Computed values

## half-Heusler BiPdY
r²SCAN results
net magnetic moment μ: 0.0 μB/atom

## Ga$_{3}$PdSr in Cmcm
r²SCAN results
intermediate-to-maximum principal plasma frequency ratio: 0.91
flat-surface solar absorptance: 38 %
visible light transmission (VLT) at 10 nm film thickness: 27 %
−Re(ε)/Im(ε) at a wavelength of 300 nm: 0.19
reflectance R at λ = 300 nm: 48 %
polarization contrast in reflectance at 300 nm: 11 points

## Sc2RhGa in P4/mmm, (102) surface
r²SCAN results
work function: 3.8 eV

## Fe5(PO4)4 in P-1
r²SCAN+U results
remark: without LO-TO splitting
maximum zone-center phonon frequency (no LO-TO splitting): 1168 1/cm